Calculated properties

1. the reaction cyclo[CCHCHCHCHCH]* + O* → cyclo[CCCHCHCHCH]* + OH* on Mo(321): optB88-vdW//rev-vdW-DF2 (remark: the same calculation in rev-vdW-DF2 missed its lab check) activation energy relative to the separately adsorbed reactants 1.19 eV
2. cyclo[CCHCHCH(O)CHCH]* + O* → cyclo[CCCHCH(O)CHCH]* + OH* on Ru(10-15): RPBE//rev-vdW-DF2 activation energy relative to the separately adsorbed reactants 1.74 eV